[HSE06 on r2SCAN geometries] amorphous Ga-Zn oxide (Ga:Zn = 2:1), O atom (bonded to 2 Ga and 2 Zn; 2.95 Å from the defect) at an O vacancy holding one H (charge -1; as H on metal; the missing O was bonded to 3 Ga; nearest metals Ga at 1.2 Å, Ga at 1.8 Å, Ga at 2.8 Å, Ga at 2.9 Å and Zn at 3.5 Å) (remark: such values missed their lab check; a learned potential made the glass; metals trap two of the electrons): C_Q (e²qQ/h) of ¹⁷O = 1.76 MHz
[HSE06 on r2SCAN geometries] non-crystalline In–Ga–Zn oxide with [In]:[Ga]:[Zn] = 3:2:1, O atom (bonded to 2 In and 2 Ga; 2.72 Å from the defect) at an O vacancy holding two H (charge 0; as two H on metals; the missing O was bonded to 2 In, 1 Ga and 1 Zn; nearest metals Zn at 1.7 Å, Ga at 2.0 Å, In at 2.8 Å, In at 2.8 Å and In at 3.2 Å) (remark: such values missed their lab check; a learned potential made the glass; includes a lasting rearrangement of the glass): C_Q (e²qQ/h) of ¹⁷O = -2.37 MHz
[r²SCAN] non-crystalline In–Ga–Zn oxide with [In]:[Ga]:[Zn] = 1:2:1, O atom (bonded to 1 Ga and 2 Zn at 1.82 to 1.93 Å) (the higher in coupling of 2 such), non-defective cell, melt-quench realization 6 (remark: such values missed their lab check; a learned potential made the glass): C_Q (e²qQ/h) of ¹⁷O = 5.80 MHz, η_Q = 0.28
[LAK on r2SCAN geometries] amorphous In-Ga oxide (In:Ga = 2:1), O atom (bonded to 1 In and 2 Ga; 2.74 Å from the defect) at interstitial H (charge -1; as H on metal; nearest metals Ga at 1.8 Å, In at 1.9 Å, Ga at 2.5 Å, Ga at 2.9 Å and Ga at 3.1 Å) (remark: such values missed their lab check; a learned potential made the glass; usually not the lowest form at this charge): C_Q (e²qQ/h) of ¹⁷O = -4.94 MHz